Simulation summary

boron nitride (space group F4̄3m), Be_B-Mg_B pair, charge -1, spin 1/2, about Cs symmetry, nucleus: B with 4 N at 1.53 to 1.57 Å, 2.75 Å from the atom with the most spin, mean of 2 alike by HSE06 hybrid DFT => quadrupole coupling eQVzz/h of ¹¹B -0.39 MHz, field-gradient asymmetry η 0.53, net spin on the atom (in its Voronoi cell) -0.004 electrons, net s spin on the atom (in its PAW sphere) -0.001 electrons, net p spin on the atom (in its PAW sphere) -0.004 electrons